Computed values

Task: estimate the GGA-PBE result for BiY4Sb3 (Pm-3m).
Answer: transverse speed of sound in a polycrystal 2.343 km/s and elastic Debye temperature 248.4 K

Q: What does Stillinger-Weber (force field) give for Cd6SeS5 (P31m)?
A: The transverse speed of sound in a polycrystal is 2.819 km/s and the elastic Debye temperature is 316.6 K.

Task: estimate the GFN1-xTB (tight binding) result for Sn3Ge5 (P-43m).
Answer: transverse speed of sound in a polycrystal 2.069 km/s and elastic Debye temperature 230.3 K

Task: estimate the GGA-PBEsol result for ZnBeSTe (Cm).
Answer: transverse speed of sound in a polycrystal 2.788 km/s and elastic Debye temperature 338.5 K

Task: estimate the PET-OMat-S (machine-learned potential) result for Pt6NiCoSi8 (Cm).
Answer: transverse speed of sound in a polycrystal 2.518 km/s and elastic Debye temperature 344.9 K

Q: What does rigid-ion Morse (force field) give for SnMg2GeO6 (R3)?
A: The transverse speed of sound in a polycrystal is 4.044 km/s and the elastic Debye temperature is 612.5 K.

Q: What does MACE-MPA-0 (machine-learned potential) give for Al2Ga4P3Sb3 (Cm)?
A: The transverse speed of sound in a polycrystal is 2.759 km/s and the elastic Debye temperature is 312.9 K.

Q: What does PET-OMAD-S (machine-learned potential) give for W12NbTa (Cmmm)?
A: The transverse speed of sound in a polycrystal is 2.402 km/s and the elastic Debye temperature is 318.5 K.

Q: What does r²SCAN give for TiHfNi2O6 (R3)?
A: The transverse speed of sound in a polycrystal is 3.438 km/s and the elastic Debye temperature is 521.2 K.

Q: What does SevenNet-0 (machine-learned potential) give for Al12ZrHf3 (Amm2)?
A: The transverse speed of sound in a polycrystal is 2.245 km/s and the elastic Debye temperature is 291.6 K.

Task: estimate the MACE-MPA-0 (machine-learned potential) result for SrBaOI2 (Ima2).
Answer: transverse speed of sound in a polycrystal 1.396 km/s and elastic Debye temperature 142.5 K

Task: estimate the GGA-PBEsol result for Ba2SrCl6 (P-62m).
Answer: transverse speed of sound in a polycrystal 2.122 km/s and elastic Debye temperature 236.1 K

Task: estimate the MACE-MPA-0+D3(BJ) (machine-learned potential) result for InAl2GaZn2O8 (C2/m).
Answer: transverse speed of sound in a polycrystal 3.778 km/s and elastic Debye temperature 570.5 K

Task: estimate the SevenNet-l3i5 (machine-learned potential) result for Si3SnC2 (P321).
Answer: transverse speed of sound in a polycrystal 3.504 km/s and elastic Debye temperature 473.6 K

Q: What does r²SCAN give for GeSn2Si3N8 (Pm)?
A: The transverse speed of sound in a polycrystal is 3.851 km/s and the elastic Debye temperature is 552.6 K.

Task: estimate the MACE-MPA-0+D3(BJ) (machine-learned potential) result for Ga3Al5In2N10 (Pm).
Answer: transverse speed of sound in a polycrystal 4.649 km/s and elastic Debye temperature 726.3 K

Q: What does PET-OMat-S (machine-learned potential) give for Zr3TiHf2N4 (Cm)?
A: The transverse speed of sound in a polycrystal is 2.813 km/s and the elastic Debye temperature is 390.0 K.

Q: What does PET-OMAD-S (machine-learned potential) give for Ga2TeS2 (P1)?
A: The transverse speed of sound in a polycrystal is 1.953 km/s and the elastic Debye temperature is 219.9 K.

Task: estimate the MACE-MPA-0 (machine-learned potential) result for Hf3CN2 (Immm).
Answer: transverse speed of sound in a polycrystal 3.676 km/s and elastic Debye temperature 532.6 K

Task: estimate the GGA-PBEsol result for SnMoO5 (Pmc21).
Answer: transverse speed of sound in a polycrystal 1.646 km/s and elastic Debye temperature 215.1 K

Task: estimate the MACE-MPA-0 (machine-learned potential) result for ZnCdSn2O6 (R3).
Answer: transverse speed of sound in a polycrystal 2.303 km/s and elastic Debye temperature 331.9 K

Task: estimate the PET-OMat-S+D3(BJ) (machine-learned potential) result for Al3GaAs4 (P-43m).
Answer: transverse speed of sound in a polycrystal 3.111 km/s and elastic Debye temperature 363.2 K

Q: What does GGA-PBE give for LiNaN2O6 (R-3)?
A: The transverse speed of sound in a polycrystal is 2.792 km/s and the elastic Debye temperature is 410.6 K.

Task: estimate the MACE-MPA-0 (machine-learned potential) result for Ti2CrMo3N6 (P-31m).
Answer: transverse speed of sound in a polycrystal 4.825 km/s and elastic Debye temperature 752.7 K

Task: estimate the GGA-PBE result for RhRu3 (Pm-3m).
Answer: transverse speed of sound in a polycrystal 4.046 km/s and elastic Debye temperature 553.5 K

Task: estimate the GGA-PBEsol result for In2B3N5 (Imm2).
Answer: transverse speed of sound in a polycrystal 4.390 km/s and elastic Debye temperature 703.4 K

Task: estimate the PET-OMAD-S (machine-learned potential) result for InAl5P5As (R3).
Answer: transverse speed of sound in a polycrystal 3.506 km/s and elastic Debye temperature 418.2 K

Q: What does GFN1-xTB (tight binding) give for Si3Ge5 (P-43m)?
A: The transverse speed of sound in a polycrystal is 3.088 km/s and the elastic Debye temperature is 358.1 K.

Task: estimate the GGA-PBEsol result for Na4BrCl3 (Pm-3m).
Answer: transverse speed of sound in a polycrystal 2.404 km/s and elastic Debye temperature 279.9 K

Task: estimate the MACE-MPA-0 (machine-learned potential) result for Tc3Ni (Pm-3m).
Answer: transverse speed of sound in a polycrystal 3.297 km/s and elastic Debye temperature 462.3 K

Q: What does GGA-PBEsol give for Mg6SiSnGe (Imm2)?
A: The transverse speed of sound in a polycrystal is 3.621 km/s and the elastic Debye temperature is 420.4 K.

Q: What does PET-MAD-S 1.6 (machine-learned potential) give for Mg3Cd3Zn6Se4S8 (Cm)?
A: The transverse speed of sound in a polycrystal is 2.321 km/s and the elastic Debye temperature is 273.4 K.